crystal; space group; case; method; remark; result
monoclinic ZrO2; P21/c; Cr on Zr's site, net spin 0 μB at charge +2 and 1 μB at charge +1; HISS; "the same atoms are lower as another defect; the spin is unsure; a lower electronic state was found; such values missed their lab check"; "relaxation energy (charge +2, from the geometry of charge +1) 1.33 eV; Huang Rhys factor (charge +2, from the geometry of charge +1) 30; effective phonon energy (charge +2, along the +2/+1 configuration coordinate) 39 meV; relaxation energy (charge +1, from the geometry of charge +2) 1.40 eV; Huang Rhys factor (charge +1, from the geometry of charge +2) 44; effective phonon energy (charge +1, along the +2/+1 configuration coordinate) 27 meV"
an O vacancy near the interface of amorphous HfO2 on amorphous Al2O3; -; 4.2 Å into the amorphous Al2O3 from interface 2, at a site bonded to 3 Al; TASK; "one site in one model; a nearby site is lower; a lower state of another sort isn't counted; a lower structure may be missing; the same calculation in HSE06 missed its lab check"; transition level above valence band of amorphous HfO2 (+2/0) 3.03 eV
gas-phase dissociative ionization e⁻ + AlMe2(OH) → AlMe2⁺ + OH + 2 e⁻; -; -; B2GP-PLYP-D3(BJ)//ωB97X-D3(BJ); not checked against measurements; thermochemical threshold energy at 0 K 11.70 eV
IGZO; P2/m; substitutional Re on the Ga site (Re_Ga), Ga and Zn ordered in rows, charge +3, spin 1/2, about Cs symmetry, nucleus: O with 1 Re at 1.81 Å and 2 Zn at 2.11 to 2.12 Å, 1.81 Å from the atom with the most spin; hybrid DFT (HSE06); -; "principal ¹⁷O hyperfine value (smallest in size) 11.1 MHz; principal ¹⁷O hyperfine value (middle in size) 12.7 MHz; principal ¹⁷O hyperfine value (largest in size) -53.8 MHz; core-polarization part of the isotropic ¹⁷O hyperfine coupling 15.3 MHz"
H_i defect in amorphous In-Ga oxide, cation ratio In:Ga = 1:5; -; charge +1, as a hydroxyl whose O is bonded to Ga at 1.85 Å, In at 2.12 Å, with the next O 1.54 Å from H; DFT (r2SCAN); "a learned potential made the glass; this method's wavenumbers just missed their lab check"; "harmonic O-H stretch wavenumber 2652 cm-1; O-H bond length 1.019 Å; Bader charge of H 0.63 e"
pristine β-Mo₂N(001); -; "surface Mo atom (bonded to 3 N; 2.2 Å below the surface's top heavy atom; one of 16 alike)"; RPBE ΔSCF on r2SCAN+rVV10 geometries; "its lab check passed, but had no case like this; its calibration, in a metal, may not carry over"; core-level Mo 3d5/2 binding energy (from the Fermi level, calibrated to one measured line) 228.08 eV
wet chemical oxidation of the Ge-Si bond in SiGe (cluster model GeH(GeH₃)(SiH₃)-SiH₃) by HO₂⁻ in water; -; 3 further explicit waters, etchant at 1 mol/L, multistep oxidation; ωB97M-V/C-PCM//B3LYP-D4; "this method missed its lab check; the change with temperature is unreliable; ωB97M-V's barriers for Ge and SiGe are far above those from measured etch rates"; log10 of the Eyring rate per bond in s⁻¹ (80 °C, 1 mol/L of etchant) 6.4
interstitial H in amorphous In-Ga-Zn-O with an In:Ga:Zn atomic ratio of 1:1:2; -; mean over samples; DD-PBE0; "a learned potential made the glass; the activation energy is too high, to judge by measurements"; long-range migration barrier from the deepest site (charge +1) 1.28 eV
clean TiN(100); -; "reaction Mo(C6H6)2 → C12H11Mo* + H* (by C-H scission, on the surface's metal atoms) at a full inhibitor layer of bis(dimethylamino)dimethylsilane (bound by SiMe2(NMe2)2 → SiC4H12N* + C2H6N*; 1.1 per nm²), 1.78 nm² cell"; r2SCAN+rVV10; "not checked against measurements; a structure isn't fully relaxed; from a constrained structure, not a true saddle"; "transition-state energy (relative to the separated reactants) 1.25 eV; shift of the transition-state energy by the inhibitor (inhibited less uninhibited surface, each at its best site) 0.92 eV"
a random bcc Mo0.667Re0.333 alloy; -; -; DFT (r2SCAN); -; "lattice constant a 3.131 Å; mean Mo-Mo bond length 2.709 Å; mean Mo-Re bond length 2.711 Å; mean Re-Re bond length 2.722 Å"
amorphous In-Ga-Zn-O (In:Ga:Zn = 1:3:6); -; "O atom (bonded to 1 In and 2 Zn; 3.00 Å from the defect) at interstitial H (charge -1; as H on metal; nearest metals Ga at 1.6 Å, Zn at 2.1 Å, In at 2.7 Å, Zn at 3.2 Å and Ga at 3.3 Å)"; HSE06 on r2SCAN geometries; "such values missed their lab check; a learned potential made the glass; usually not the lowest form at this charge; includes a lasting rearrangement of the glass"; quadrupole coupling C_Q of ¹⁷O 5.52 MHz
H at the Σ3 (111)[1-10] symmetric tilt grain boundary in fcc Rh; -; one solute atom per 0.75 nm²; DFT-PBEsol; only its sign in r2SCAN was checked against measurements; Rice-Wang change in the work of separation per solute atom (negative if embrittling) (solute at its most stable site on either fracture surface) -0.82 eV
a regular Si-Si bond with added NH near the interface of nitrided SiO2 on Si(001); -; 1.2 Å into the Si from interface 1; hybrid DFT (HSE06); "one site in one model; a lower structure may be missing; not checked against measurements"; "passivation reaction energy (negative if exothermic) exchanging atoms with N2 molecules and H2 molecules (Fermi level at mid-gap of Si) -1.46 eV; passivation reaction energy (negative if exothermic) from NH3, releasing H2 (Fermi level at mid-gap of Si) -0.35 eV"
amorphous SiO₂ surface with an OH density of 4.1 nm⁻²; -; "reaction O-H* + RuO4 → O-RuO3(OH)* at a full inhibitor layer of butanoic acid (bound by nPrCOOH + OH* → C4H7O2* + H2O; 3.4 per nm²), less one molecule per cell,, 1.45 nm² cell, gas at 10 Pa"; transition-state theory on optB88-vdW//r2SCAN+rVV10; "not checked against measurements; one patch of a glass that a learned potential made; the product can fall back, so it assumes a further step that takes 1 s; the slab has a lower form; with estimated vibrations"; "log10 of the net rate per site in s⁻¹, ignoring competing reactions (150 °C) -19.9; log10 of the net rate per site in s⁻¹, ignoring competing reactions (250 °C) -18.4; log10 of the net rate per site in s⁻¹, ignoring competing reactions (350 °C) -17.4"
NH₂/H-terminated AlN(101̄0), with one NH₂ per surface Al and one H per surface N; -; "reaction N-AlEt2* + N2H4 → N-AlEt(NHNH2)* + C2H6 (co-reactant's ligand exchange; following N-H* + AlEt3 → N-AlEt2* + C2H6; the grafted Al is bonded to one N and one NH2 of the surface), 0.93 nm² cell"; rev-vdW-DF2//r2SCAN+rVV10; not checked against measurements; "adsorption energy before reaction (negative if bound) -0.49 eV; reaction energy (from the separated reactants to the separated products) -1.01 eV; reaction energy (from the separated reactants to the separated products, at the best site found) -1.25 eV; reaction energy (from the separated reactants to the adsorbed products, before desorption) -1.16 eV; desorption energy of the gaseous product 0.15 eV"
reaction of [TiO(H₂O)₅]²⁺ with H₄SiO₄ in water to give [Ti(H₃SiO₄)(OH)(H₂O)₄]²⁺ and H₂O; -; ligand, in any protonation state: silicate; ωB97M-V/C-PCM//B3LYP-D4 with no outer waters; not checked against measurements, and ωB97M-V/SMD's mean absolute error on binding constants is 8.1 log units; log10 of the equilibrium constant at 25 °C 1.4
bilayer of α-In2Se3-type Ga2S3 (fourfold side down) on α-In2Se3-type Ga2S3 (fourfold side up) in AcBbA BaAcB stacking; -; sites lettered from the bottom, anions in capitals; HSE06 on r2SCAN+rVV10 geometries; not checked against measurements; "valence band maximum relative to the vacuum above (at 0.31 of the way from Γ to M) -7.506 eV; share of the valence band maximum on layer 1 from the bottom 50 %; share of the valence band maximum on layer 2 from the bottom 50 %; conduction band minimum relative to the vacuum above (at Γ) -4.853 eV; share of the conduction band minimum on layer 1 from the bottom 50 %; share of the conduction band minimum on layer 2 from the bottom 50 %"
isolated neutral Na–Sc atom pair; -; lowest electronic state found, spin-unrestricted; scalar-relativistic CCSD(T); unlike r2SCAN's; net number of unpaired spins (2.6 Å apart) 0.00
beta-Ga2O3; C2/m; Ta on Ga's site, in its lowest form at each charge; hybrid DFT (HSE06); "the supercell may bias an open shell's anisotropy; not checked against measurements"; "lowest principal value of the elastic dipole (positive if it expands the crystal) (charge +1, Fermi level at the valence band top) 5.5 eV; middle principal value of the elastic dipole (positive if it expands the crystal) (charge +1, Fermi level at the valence band top) 6.1 eV; highest principal value of the elastic dipole (positive if it expands the crystal) (charge +1, Fermi level at the valence band top) 11.0 eV"
orthorhombic Pca2_1 ZrO₂ doped with Si on 6.25% of the cation sites, with uncompensated vacancies on 1.56% of the O sites; -; stress-free, one quasi-random Zr30Si2O63 cell, uniform polarization reversal through the tetragonal structure; HSE06 on r2SCAN+rVV10 geometries; "not checked against measurements; the path passes a structure below both polar states"; switching barrier 20.6 meV per formula unit
isolated neutral He–Ni atom pair; -; lowest electronic state found; scalar-relativistic r2SCAN; -; "highest occupied orbital energy (2 Å apart) -4.51 eV; highest occupied orbital energy (2.2 Å apart) -4.62 eV; highest occupied orbital energy (2.4 Å apart) -4.73 eV; highest occupied orbital energy (2.6 Å apart) -4.82 eV; highest occupied orbital energy (2.8 Å apart) -4.89 eV"
pre-reaction complex for the gas-phase abstraction reaction RhH(CO)₄ + CH₃ → Rh(CO)₄ + CH₄; -; doublet; r2SCAN-D4//ωB97X-D3(BJ); not checked against measurements; enthalpy at 298 K relative to the separated reactants -0.9 kJ/mol
α-ThSi2-type LaGe2; I41/amd; r2SCAN structure; hybrid DFT (HSE06); -; "ballistic conductance per area (across the (001) plane) 0.427 ×10¹⁵ S/m²; ballistic conductance per area (across the (100) plane) 0.353 ×10¹⁵ S/m²; ballistic conductance per area (across the (110) plane) 0.379 ×10¹⁵ S/m²; ballistic conductance per area (across the (101) plane) 0.367 ×10¹⁵ S/m²; ballistic conductance per area (across the (111) plane) 0.386 ×10¹⁵ S/m²"
Al(CH₂CHCH₂)(a) → Al(a) + CH₂CHCH₂(a) on the (110) face of CoAl exposing both Al and Co; -; -; harmonic transition-state theory on r2SCAN+rVV10//rev-vdW-DF2; "the same calculation in rev-vdW-DF2 missed its lab check on barriers; the slab's lower magnetic state isn't used"; "log10 of the forward rate constant in s⁻¹ (200 °C) 1.5; log10 of the forward rate constant in s⁻¹ (300 °C) 3.7; log10 of the forward rate constant in s⁻¹ (400 °C) 5.2; log10 of the backward rate constant in s⁻¹ (300 °C, per site at unit coverages) 6.1"